Calculated properties

MnRh2Ga3 (P4/mmm) was studied in r2SCAN, where its 4p-projected electron count per Ga site in the occupied bands equals 2.2 and its centre of gravity of the occupied Ga 4p states with respect to the Fermi energy equals -4.43 eV.
KAc5Se8 (I-4) was studied in r2SCAN+rVV10, where its 3p-projected electron count per K site in the occupied bands equals 6.0, its centroid of the occupied K 3p PDOS (E_VBM = 0) equals -12.81 eV, its 6d-projected electron count per Ac site in the occupied bands equals 1.8, its 5f-projected electron count per Ac site in the occupied bands equals 0.5, its centroid of the occupied Ac 5f PDOS (E_VBM = 0) equals -2.45 eV and its 4p-projected electron count per Se site in the occupied bands equals 4.6.
Within r2SCAN, NbCuGe (Pnma) is found to have a 4d-projected electron count per Nb site in the occupied bands of 4.4, a centre of gravity of the occupied Nb 4d states with respect to the Fermi energy of -2.61 eV, a 3d-projected electron count per Cu site in the occupied bands of 9.7, a centre of gravity of the occupied Cu 3d states with respect to the Fermi energy of -4.01 eV, a 4s-projected electron count per Ge site in the occupied bands of 1.3 and a centre of gravity of the occupied Ge 4s states with respect to the Fermi energy of -10.08 eV.
Ce2FeO5 (Pnma) was studied in r2SCAN+U, where its 2p-projected electron count per O site in the occupied bands equals 4.8 and its centroid of the occupied O 2p PDOS (E_VBM = 0) equals -3.79 eV.
RhIr2Ga3 (P4/mmm) was studied in r2SCAN, where its 4d-projected electron count per Rh site in the occupied bands equals 8.4, its centre of gravity of the occupied Rh 4d states with respect to the Fermi energy equals -3.32 eV, its 5d-projected electron count per Ir site in the occupied bands equals 8.1, its centre of gravity of the occupied Ir 5d states with respect to the Fermi energy equals -3.72 eV, its 4s-projected electron count per Ga site in the occupied bands equals 1.0 and its centre of gravity of the occupied Ga 4s states with respect to the Fermi energy equals -8.65 eV.
Within r2SCAN+U, ZnMn3Nb2O9 (P3c1) is found to have a 3d-projected electron count per Zn site in the occupied bands of 9.9, a centroid of the occupied Zn 3d PDOS (E_VBM = 0) of -5.42 eV, a 3d-projected electron count per Mn site in the occupied bands of 5.2, a centroid of the occupied Mn 3d PDOS (E_VBM = 0) of -2.51 eV, a 4d-projected electron count per Nb site in the occupied bands of 2.6 and a centroid of the occupied Nb 4d PDOS (E_VBM = 0) of -4.97 eV.
Y5S7 (C2/m) was studied in r2SCAN, where its 4d-projected electron count per Y site in the occupied bands equals 1.8, its 3p-projected electron count per S site in the occupied bands equals 4.8 and its centre of gravity of the occupied S 3p states with respect to the Fermi energy equals -4.43 eV.
Within r2SCAN+rVV10, CmTlPo2 (R-3m) is found to have a 6p-projected electron count per Tl site in the occupied bands of 1.1, a centroid of the occupied Tl 6p PDOS (E_VBM = 0) of -3.99 eV, a 6p-projected electron count per Po site in the occupied bands of 4.4 and a centroid of the occupied Po 6p PDOS (E_VBM = 0) of -2.39 eV.
Ti4C2AsS (P-6m2) was studied in r2SCAN, where its 3d-projected electron count per Ti site in the occupied bands equals 2.8, its centre of gravity of the occupied Ti 3d states with respect to the Fermi energy equals -2.80 eV, its 2p-projected electron count per C site in the occupied bands equals 3.4, its centre of gravity of the occupied C 2p states with respect to the Fermi energy equals -3.41 eV, its 4s-projected electron count per As site in the occupied bands equals 1.6 and its centre of gravity of the occupied As 4s states with respect to the Fermi energy equals -11.15 eV.
Within r2SCAN, La2Rh4Sb3 (Cmce) is found to have a 5s-projected electron count per Sb site in the occupied bands of 1.5, a centre of gravity of the occupied Sb 5s states with respect to the Fermi energy of -10.22 eV, a 5p-projected electron count per Sb site in the occupied bands of 3.2 and a centre of gravity of the occupied Sb 5p states with respect to the Fermi energy of -3.98 eV.
Within r2SCAN+rVV10, MoTe2Se2Br (P-1) is found to have a 4p-projected electron count per Se site in the occupied bands of 4.2, a centroid of the occupied Se 4p PDOS (E_VBM = 0) of -3.12 eV, a 4p-projected electron count per Br site in the occupied bands of 5.5 and a centroid of the occupied Br 4p PDOS (E_VBM = 0) of -2.16 eV.
Within r2SCAN, SrCa4(PO4)3F (P63) is found to have a 3p-projected electron count per P site in the occupied bands of 1.0, a centroid of the occupied P 3p PDOS (E_VBM = 0) of -4.61 eV, a 2p-projected electron count per O site in the occupied bands of 5.1, a centroid of the occupied O 2p PDOS (E_VBM = 0) of -2.29 eV, a 2p-projected electron count per F site in the occupied bands of 5.8 and a centroid of the occupied F 2p PDOS (E_VBM = 0) of -2.62 eV.